Simulation summary

Crystal & Symmetry & Case & Theory & Result \\
\hline
Sc3HfSn2C2 & P3m1 & (11-20) surface, 5.0 Å film & DFT-r2SCAN & avg. NN distance r_NN 2.373 Å; distance between the top and bottom atomic planes of the slab 3.234 Å; minimum atomic pair distance r_min 2.110 Å \\
WMoS4 & Cmm2 & sheet, 2 layers & r2SCAN+D3(BJ) & avg. NN distance r_NN 2.400 Å; vertical distance between the top and bottom atoms 9.410 Å; average layer-to-layer distance 6.294 Å \\
Pd5Se & C2/m & (100) surface, 7.7 Å film & DFT-r2SCAN & avg. NN distance r_NN 2.515 Å; distance between the top and bottom atomic planes of the slab 6.380 Å; minimum atomic pair distance r_min 2.367 Å \\
VWMoRu & F-43m & (110)-oriented surface, 8.7-Å-thick slab & DFT-r2SCAN & avg. NN distance r_NN 2.569 Å; distance between the top and bottom atomic planes of the slab 6.428 Å; minimum atomic pair distance r_min 2.506 Å \\